First-principles data

DFT-PBEsol run on Nb2IrCu (P4/mmm) finished: lowest optical-branch frequency at the BZ center (negative for an imaginary mode) = 120.7 cm^-1, ρab (phonon-limited, 300 K) = 23.63 μΩ cm, c-axis resistivity due to electron-phonon scattering at 300 K = 33.32 μΩ cm, EPC constant λ = 0.964, electron mean free path λ (300 K) = 3.182 nm
WC run on In2SbP (P-4m2) finished: energy relative to the composition-weighted average of InP and InSb in their F-43m forms = 48.10 meV per atom
DFT-HSE06 run on Fr4BiAsP4 (Fmm2, orthorhombic) finished: formation enthalpy = -0.37 eV/atom
DFT-PBEsol run on MgSr2Sb2 (P-3m1, trigonal) finished: volume = 33.5 Å^3/atom
DFT-HSE06 run on Zr4B2SbS (P-6m2, hexagonal) finished: formation enthalpy = -1.09 eV/atom
DFT-PBEsol run on CaRu2SiP (I4mm) (remark: without LO-TO splitting) finished: highest Γ-point phonon frequency = 387 cm^-1
MVS run on SrV2O6 (C2/m, monoclinic) (remark: doubtful) finished: harmonic mean of the directional hole effective masses = 7.296 m_e
DFT-HSE06 run on ordered Mg0.5Zn0.5Cu2 (F-43m, cubic) finished: density of states N(E) averaged over approximately EF ± 0.2 eV = 0.319 states/eV per atom
DFT-HSE06 run on FeAl (Imma) (remark: doubtful: it relaxed to a cell whose proportions differ from the given one's by over 8%; without LO-TO splitting) finished: highest Γ-point phonon frequency = 367 cm^-1
MN15-L run on Nb2CuCS2 (P3m1, trigonal), under 2.5 GPa pressure finished: density of states N(E) averaged over approximately EF ± 0.2 eV = 0.245 states/eV per atom
SevenNet-l3i5 (machine-learned potential) run on Ba4PBiO (I4mm, tetragonal) finished: formation enthalpy = -1.44 eV/atom
PET-OMat-S (machine-learned potential) run on Ag2AsS3 (Imm2), -3% biaxial strain in the (100) plane (remark: without LO-TO splitting) finished: highest Γ-point phonon frequency = 356 cm^-1